Simulation summary

Nb2WS6 (space group #187), at a pressure of 2 GPa
functional: mTASK
density of states N(E) averaged over approximately E_F ± 0.2 eV: 0.521 states/eV per atom

PdFe5 (space group #164)
functional: PBEsol
remark: doubtful: the average over energy may be far from the value at the Fermi level itself, and can even change the other way
density of states N(E) averaged over approximately E_F ± 0.2 eV: 1.167 states/eV per atom
spin polarisation near the Fermi level: -36.75 %

Pd3AuY2 (space group #99)
functional: BLYP
remark: doubtful
density of states N(E) averaged over approximately E_F ± 0.2 eV: 0.396 states/eV per atom

uranium antimonide (space group #194), starting prototype: wurtzite
functional: PBEsol+SOC
density of states N(E) averaged over approximately E_F ± 0.2 eV: 3.714 states/eV per atom
highest spin magnetic moment among all atomic sites: 2.237 μB
maximum absolute m_orb over all atomic sites: 3.745 μB
relative energy (rocksalt phase = 0): 518.9 meV/atom
expt.: USb (NaCl type, Fm-3m): ordered moment = 2.82 μB (for U, extrapolated to 0 K, neutron diffraction)

MnNbC (space group #189), lattice fixed to that of HfMnC
functional: r2SCAN
density of states N(E) averaged over approximately E_F ± 0.2 eV: 0.626 states/eV per atom

NiAl4 (space group I4/m), -1.2% biaxial strain in the (001) plane
functional: OFR2
density of states N(E) averaged over approximately E_F ± 0.2 eV: 0.411 states/eV per atom

Sn2AgNi3Sb (space group #8), at a pressure of 8 GPa
functional: WC
density of states N(E) averaged over approximately E_F ± 0.2 eV: 0.442 states/eV per atom

Rh3TiCa2 (space group #166)
functional: PBEsol
density of states N(E) averaged over approximately E_F ± 0.2 eV: 0.793 states/eV per atom

MoNbS4 (space group #160), applied [11-20]–[1-100] shear of +1.5%
functional: GFN1-xTB (tight binding)
density of states N(E) averaged over approximately E_F ± 0.2 eV: 0.739 states/eV per atom

NbWZrC3 (space group #156)
functional: mBEEF
density of states N(E) averaged over approximately E_F ± 0.2 eV: 0.338 states/eV per atom

CrNbSi3C5 (space group #156)
functional: r2SCAN
density of states N(E) averaged over approximately E_F ± 0.2 eV: 0.263 states/eV per atom
spin polarisation near the Fermi level: 17.24 %
highest spin magnetic moment among all atomic sites: 2.183 μB

SrHgSn2 (space group Cmcm)
functional: r2SCAN
density of states N(E) averaged over approximately E_F ± 0.2 eV: 0.306 states/eV per atom

Sr2WTiO6 (space group C2/m), -0.8% uniaxial strain along [100]
functional: optB88-vdW
density of states N(E) averaged over approximately E_F ± 0.2 eV: 0.282 states/eV per atom

NbCo2Ge2 (space group #127)
functional: MS1
remark: doubtful
density of states N(E) averaged over approximately E_F ± 0.2 eV: 0.748 states/eV per atom

PtYPO (space group #129), lattice fixed to that of LaPtPO
functional: r2SCAN
density of states N(E) averaged over approximately E_F ± 0.2 eV: 0.304 states/eV per atom

NbTa2ZrHfC5 (space group #44)
functional: LDA
density of states N(E) averaged over approximately E_F ± 0.2 eV: 0.322 states/eV per atom

Zr2CuSb3 (space group #115)
functional: r²SCAN+SOC
density of states N(E) averaged over approximately E_F ± 0.2 eV: 0.512 states/eV per atom

ordered Sc0.25In0.25Ga0.5N (space group #123)
functional: WC
density of states N(E) averaged over approximately E_F ± 0.2 eV: 0.092 states/eV per atom

Rh3Pt3Ti2 (space group #166), lattice fixed to that of Ti2Zn3Rh3
functional: r2SCAN
density of states N(E) averaged over approximately E_F ± 0.2 eV: 0.528 states/eV per atom

In2CuNi2Pd (space group #65)
functional: PBEsol
density of states N(E) averaged over approximately E_F ± 0.2 eV: 0.695 states/eV per atom

NbTiN2 (space group #123), +0.8% biaxial strain parallel to (001)
functional: r2SCAN
density of states N(E) averaged over approximately E_F ± 0.2 eV: 0.465 states/eV per atom
average v_F: 7.919 10⁵ m/s
mean in-plane stress σ_∥ (positive = tensile): 5.379 GPa

fcc tungsten
functional: TPSS
density of states N(E) averaged over approximately E_F ± 0.2 eV: 1.308 states/eV per atom
average v_F: 4.723 10⁵ m/s

KAgCl3 (space group R-3c)
functional: PBEsol
density of states N(E) averaged over approximately E_F ± 0.2 eV: 0.254 states/eV per atom

SnCoIrMn (space group #216)
functional: LDA
density of states N(E) averaged over approximately E_F ± 0.2 eV: 0.298 states/eV per atom
average v_F: 5.598 10⁵ m/s
spin polarisation near the Fermi level: 74.62 %
highest spin magnetic moment among all atomic sites: 3.465 μB